Calculated properties

Compound; System; Method; Remark; Reaction energy of the ligand's uptake [eV]
(01-12) surface of α-AlF3 at its hexacoordinate site; reaction Al* + F* + Hhfac(g) → Al(hfac)* + HF(g) at a top Al atom (originally bonded to 6 F), surface area of 1.92 nm² per cell; ωB97M-V//r²SCAN+rVV10; not checked against measurements; -1.20
clean (01-12) facet of α-Fe2O3; reaction Fe(OCH3)2* + CH3OH(g) → Fe(OCH3)3* + H* (on O) at a top Fe atom (originally bonded to 5 O), surface area of 1.35 nm² per cell; r²SCAN+rVV10; not checked against measurements; -1.63
clean β-Ga2O3(010) surface; reaction Ga(OiPr)2* + iPrOH(g) → Ga(OiPr)3* + H* (on O) at a top Ga atom (originally bonded to 3 O), surface area of 1.37 nm² per cell; rev-vdW-DF2//r²SCAN+rVV10; "not checked against measurements; a state may be metastable; the surface is metastable, as it has a lower form"; -1.25
clean bixbyite Y2O3(111); reaction YCl3* + PEt3(g) → YCl3(PEt3)* at a top Y atom (originally bonded to 5 O), surface area of 1.94 nm² per cell; ωB97M-V//r²SCAN+rVV10; "not checked against measurements; a state may be metastable"; -0.66
HfF4(100) with a single HfF4 unit added; reaction HfI* + F* + HI(g) → HfI2* + HF(g) at the added Hf atom (originally bonded to 6 F), surface area of 1.52 nm² per cell; rev-vdW-DF2//r²SCAN+rVV10; not checked against measurements; 0.43
fluorinated (-111) facet of m-ZrO2 carrying 18.0 F per square nanometre; "reaction Zr(NMe2)* + F* + HNMe2(g) → Zr(NMe2)2* + HF(g) at a top Zr atom (originally bonded to 6 F; already out on the surface, 6.4 Å from its lattice site), 1.33 nm² cell of a rebuilt version of the surface"; rev-vdW-DF2//r²SCAN+rVV10; "not checked against measurements; includes a rearrangement of the surface; the surface has many rebuilt forms, and lower ones may exist; the surface is metastable, as it has a lower form"; 0.92
δ-ZnCl2(100) surface; reaction ZnI* + Cl* + HI(g) → ZnI2* + HCl(g) at a top Zn atom (originally bonded to 4 Cl), surface area of 1.82 nm² per cell; r²SCAN+rVV10; not checked against measurements; -0.17
(110) ZnF2 surface; reaction Zn(N2H4)* + N2H4(g) → Zn(N2H4)2* at a top Zn atom (originally bonded to 5 F), surface area of 1.65 nm² per cell; r²SCAN+rVV10; "not checked against measurements; a state may be metastable"; -0.77
(111) SrF2 surface; reaction Sr* + F* + Hdmae(g) → Sr(dmae)* + HF(g) (dmae = 2-dimethylaminoethoxide) at a top Sr atom (originally bonded to 7 F), surface area of 1.29 nm² per cell; ωB97M-V//r²SCAN+rVV10; not checked against measurements; 0.34
fluorinated α-Al2O3 (0001) surface with an F coverage of 10.2 nm⁻²; reaction Al* + F* + CH3SH(g) → Al(SCH3)* + HF(g) at a top Al atom (originally bonded to 3 F and 3 O), 1.37 nm² cell of a rebuilt version of the surface; HSE06-D3(BJ)//r²SCAN+rVV10; "not checked against measurements; the surface has many rebuilt forms, and lower ones may exist"; -0.26
MgF2(110); reaction Mg* + NMe3(g) → Mg(NMe3)* at a top Mg atom (originally bonded to 5 F), 1.58 nm² cell; ωB97M-V//r²SCAN+rVV10; not checked against measurements; -1.42
(001) SnF4 surface; reaction Sn(CF3COO)3* + F* + CF3COOH(g) → Sn(CF3COO)4* + HF(g) at a top Sn atom (originally bonded to 6 F), surface area of 1.65 nm² per cell; HSE06-D3(BJ)//r²SCAN+rVV10; "not checked against measurements; a state may be metastable"; 0.12
amorphous SiO2 with 1.4 free OH per nm²; reaction Si(SCH3)3* + CH3SH(g) → Si(SCH3)4* + H* (on O) at a top Si atom (originally bonded to 4 O), 1.45 nm² cell; r²SCAN+rVV10; "not checked against measurements; a state is an ion pair, not a neutral adsorbed molecule; a state may be metastable; one patch of a glass that a learned potential made; the site is in a strained three-membered ring; the surface is metastable, as it has a lower form"; -0.09
GaF3(01-12) with a single GaF3 unit added; reaction Ga* + F* + HBr(g) → GaBr* + HF(g) at the added Ga atom (originally bonded to 6 F), surface area of 2.01 nm² per cell; RPBE//r²SCAN+rVV10; not checked against measurements; -0.47
fluorinated (111) surface of cubic bixbyite In2O3, 3.4 F atoms/nm²; reaction In(OiPr)* + F* + iPrOH(g) → In(OiPr)2* + HF(g) at a top In atom (originally bonded to 3 O and 3 F), surface area of 1.78 nm² per cell; ωB97M-V//r²SCAN+rVV10; not checked against measurements; -0.07
(111) BaF2 surface; reaction Ba(py)* + pyridine(g) → Ba(py)2* (py = pyridine) at a top Ba atom (originally bonded to 7 F), surface area of 1.48 nm² per cell; rev-vdW-DF2//r²SCAN+rVV10; "not checked against measurements; a state may be metastable"; -0.41
ScF3(100) at its fivefold site; reaction ScI* + F* + HI(g) → ScI2* + HF(g) at a top Sc atom (originally bonded to 5 F), surface area of 1.62 nm² per cell; ωB97M-V//r²SCAN+rVV10; "not checked against measurements; a state may be metastable; includes a rearrangement of the surface"; 0.12
ZrO2(-111) (monoclinic phase, bare surface); reaction Zr* + CH3SH(g) → Zr(SCH3)* + H* (on O) at a top Zr atom (originally bonded to 6 O), surface area of 1.33 nm² per cell; RPBE//r²SCAN+rVV10; not checked against measurements; -0.67
fluorinated wurtzite ZnO (10-10) surface with an F coverage of 11.9 nm⁻²; reaction Zn(acnac)* + F* + Hacnac(g) → Zn(acnac)2* + HF(g) (acnac = 4-iminopent-2-en-2-olate) at a top Zn atom (originally bonded to 4 F and 1 O), surface area of 1.34 nm² per cell; rev-vdW-DF2//r²SCAN+rVV10; "not checked against measurements; the surface is metastable, as it has a lower form"; -0.66
HfF4(100) with a single HfF4 unit added; reaction Hf* + F* + Ga(NMe2)3(g) → Hf(NMe2)* + GaF(NMe2)2(g) at the added Hf atom (originally bonded to 6 F), surface area of 1.52 nm² per cell; HSE06-D3(BJ)//r²SCAN+rVV10; not checked against measurements; 0.03
LaCl3(10-10); reaction La* + Cl* + CH3OH(g) → La(OCH3)* + HCl(g) at a top La atom (originally bonded to 8 Cl), 1.96 nm² cell; RPBE//r²SCAN+rVV10; not checked against measurements; 0.61
beta-PbF2 (111); reaction Pb* + F* + SiI4(g) → PbI* + SiFI3(g) at a top Pb atom (originally bonded to 7 F), surface area of 1.35 nm² per cell; rev-vdW-DF2//r²SCAN+rVV10; "not checked against measurements; may include a rearrangement of the surface"; -0.67
Cl-covered monoclinic HfO2(-111), 9.2 Cl atoms/nm²; reaction Hf* + CNCH3(g) → Hf(CNCH3)* at a top Hf atom (originally bonded to 4 O and 3 Cl), surface area of 1.31 nm² per cell; r²SCAN+rVV10; "not checked against measurements; includes the strain of a crowded layer; may include a rearrangement of the surface"; -1.46
bare r-SnO2(110) (r = rutile); reaction Sn(SCH3)* + CH3SH(g) → Sn(SCH3)2* + H* (on O) at a top Sn atom (originally bonded to 5 O), surface area of 1.29 nm² per cell; HSE06-D3(BJ)//r²SCAN+rVV10; "not checked against measurements; a state may be metastable; sensitive to the slab's thickness"; -0.53
pristine CoO(100) surface; reaction Co(acnac)* + Hacnac(g) → Co(acnac)2* + H* (on O) (acnac = 4-iminopent-2-en-2-olate) at a top Co atom (originally bonded to 5 O), surface area of 1.42 nm² per cell; rev-vdW-DF2//r²SCAN+rVV10; "not checked against measurements; another spin state is close in energy; its electronic state is in doubt"; -1.88
FeF3(01-12) at its fivefold site; reaction FeCl2* + F* + HCl(g) → FeCl3* + HF(g) at a top Fe atom (originally bonded to 5 F), surface area of 1.33 nm² per cell; r²SCAN+rVV10; "not checked against measurements; a state may be metastable"; 1.11
LiF(100); reaction Li* + DME(g) → Li(DME)* (DME = 1,2-dimethoxyethane) at a top Li atom (originally bonded to 5 F), 1.18 nm² cell; RPBE//r²SCAN+rVV10; not checked against measurements; 0.26
bare Cr2O3(01-12); reaction Cr(CH3COO)* + CH3COOH(g) → Cr(CH3COO)2* + H* (on O) at a top Cr atom (originally bonded to 5 O), 1.32 nm² cell; RPBE//r²SCAN+rVV10; "not checked against measurements; a state may be metastable"; -0.87
(10-14) MnCl2 surface; reaction Mn(PEt3)* + PEt3(g) → Mn(PEt3)2* at a top Mn atom (originally bonded to 5 Cl), surface area of 1.58 nm² per cell; ωB97M-V//r²SCAN+rVV10; "not checked against measurements; a state may be metastable"; -0.47
beta-ZrF4 (100); reaction Zr* + F* + iPrOH(g) → Zr(OiPr)* + HF(g) at a top Zr atom (originally bonded to 6 F), surface area of 1.54 nm² per cell; RPBE//r²SCAN+rVV10; not checked against measurements; 0.15
Ni(111) with an adatom; reaction NiCl2* + CO(g) → NiCl2(CO)* at the added Ni atom (originally bonded to 3 Ni), 1.30 nm² cell; r²SCAN+rVV10; "not checked against measurements; a state may be metastable"; -1.87
(111) CdF2 surface; reaction Cd* + F* + H2(g) → CdH* + HF(g) at a top Cd atom (originally bonded to 7 F), surface area of 1.50 nm² per cell; HSE06-D3(BJ)//r²SCAN+rVV10; "not checked against measurements; a state may be metastable"; 1.22